According to RPBE//rev-vdW-DF2, a layer of adsorbed OH on Si-terminated C49 TiSi₂(021) (lattice parameters a < c < b) (lateral cell area: 1.36 nm²) (remark: not checked against measurements; the surface itself rearranges) has an E_f per adsorbate at 9.6 nm⁻² (average, referenced to H₂O(g) and H₂(g)) of -0.70 eV, an E_f per adsorbate at 11.1 nm⁻² (average, referenced to H₂O(g) and H₂(g)) of -0.70 eV and an E_f per adsorbate at 17.7 nm⁻² (average, referenced to H₂O(g) and H₂(g)) of -0.58 eV.

At the LAK on r2SCAN geometries level, a Zn atom (bonded to 4 O; 3.83 Å from the defect) at an O vacancy (charge +2; the missing O was bonded to 4 Zn; nearest metals Zn at 1.9 Å, Zn at 2.0 Å, Zn at 2.1 Å, Zn at 2.5 Å and Zn at 2.9 Å) in amorphous indium zinc oxide with an atomic In:Zn ratio of 1:5 (remark: such values missed their lab check; a learned potential made the glass) shows a nuclear quadrupole coupling constant C_Q of ⁶⁷Zn of -17.7 MHz.

At the scalar-relativistic ωB97M-V level, an isolated neutral C–La atom pair (zero of energy at infinitely separated atoms, lowest electronic state obtained) (remark: not checked against measurements) shows an interatomic potential energy U(r) at r = 0.15 Å of 10992.0 eV, an interatomic potential energy U(r) at r = 0.2 Å of 6299.5 eV, an interatomic potential energy U(r) at r = 0.25 Å of 3881.7 eV, an interatomic potential energy U(r) at r = 0.3 Å of 2554.5 eV, an interatomic potential energy U(r) at r = 0.35 Å of 1776.3 eV and an interatomic potential energy U(r) at r = 0.4 Å of 1277.3 eV.

At the a collision-limit estimate on PBE0-D3(BJ) with Lindemann falloff level, the gas-phase reaction NbOCl3 → NbCl3 + O (remark: not checked against measurements) shows a log10 of the upper limit to the rate constant in s⁻¹ at 300 °C in 100 Pa of N₂ of -46.7.

At the a collision-limit estimate on ωB97M(2)//PBE0-D3(BJ) level, the gas-phase reaction MoO(OEt)4 → MoO(OEt)3 + OEt (remark: not checked against measurements) shows an upper-bound log10 k(p→∞) at 200 °C, with k in s⁻¹ of -10.2, an upper-bound log10 k(p→∞) at 300 °C, with k in s⁻¹ of -4.7 and an upper-bound log10 k(p→∞) at 400 °C, with k in s⁻¹ of -0.8.

At the DD-RSH-CAM level, the nitrogen interstitial in boron carbide (Cm) shows a nearest-neighbour distance d_NN of N (neighbour: B), charge 0 of 1.39 angstrom and a nearest-neighbour distance d_NN of N (neighbour: B), charge -1 of 1.37 angstrom.

According to r2SCAN+rVV10, the reaction Si-CH3 + HCl → Si-Cl + CH4 of one molecule with one Si-CH3 bond in amorphous Si₃₆N₂₂C₂₈H₅₄ (SiCN:H, [H] = 39 at.%) (precursor complex at one representative site, r(Si–C) = 1.86 Å, first shell of attacked Si: 2 N + 2 C, of leaving C: 3 H + 1 Si, at 110°, 110° and 113° from the C–Si bond) (remark: the glass is a bond-switching model) has a net Bader charge of the silicon atom under attack of 2.97 e, a net Bader charge on the departing C of -0.76 e, a Bader charge q of the Cl from the incoming molecule of -0.37 e and a partial charge (Bader) on the transferred H of 0.31 e.

At the B3LYP-D4/C-PCM level, Si–N bond cleavage by H₃PO₄ together with H₃O⁺ in the silicon nitride cluster model Si(NH₂)₃-NH₂ in aqueous solution (3 extra explicit H2O, [preassociated etchant] = 1 M, associative mechanism) (remark: this method missed its lab check; probably overstates the barrier, as another protonated group would leave first; ωB97M-V's Si-N barriers are far below those from measured etch rates) shows a free energy difference at 25 °C between the two points that fix the ωB97M-V barrier (upper minus lower) of 83.2 kJ mol⁻¹.